formula	space group	functional	intensity of the strongest IR band in the 770–1250 cm⁻¹ region relative to the total IR intensity at all frequencies [%]	I$_{IR}$ of the most intense line in the range 770–1250 cm⁻¹ [km/mol per formula unit]	integrated infrared intensity per unit volume over the 770–1250 cm⁻¹ region [km/mol per Å³]
LuSiB$_3$O$_8$	P2$_1$/c, monoclinic	r2SCAN	10	1235	77.92